DFT results

When the metal atom (of those within 4 Å) whose 1s level changes most at an O vacancy (charge +2) in non-crystalline Ga-Zn oxide of metal composition Ga:Zn = 1:1 is calculated with LAK ΔSCF on r2SCAN geometries (remark: not checked against measurements; a learned potential made the glass; without the cell's charged background, about 0.2 eV higher per unit of positive charge; most sites include a lasting rearrangement of the glass), the mean Zn 2p core-level binding-energy shift over 27 Zn sites (relative to the Zn mean in the defect-free film) is 0.50 eV, the ΔE_B(Zn 2p) relative to the Zn average in the defect-free film (minimum of 27 Zn sites) is -0.64 eV, the Zn 2p core-level binding energy shift relative to the Zn average in the defect-free film (maximum over 27 sites where the atom is Zn) is 1.31 eV, the average Zn 2p binding energy shift of the 7 Zn atoms coordinated by 3 O, with respect to the Zn average in the defect-free film is 0.86 eV and the average Zn 2p binding energy shift of the 20 Zn atoms coordinated by 4 O, with respect to the Zn average in the defect-free film is 0.37 eV.